PBE+D3(BJ) predicts that a sheet of SbGaSe2S (bilayer, parallel stacking, Se over Se) (remark: doubtful) has an ionisation energy of 5.34 eV. LDA predicts that a sheet of VTeSe (bilayer, 180° twist, Se above a hollow site) has a total magnetic moment per atom of 0.22 μB/atom.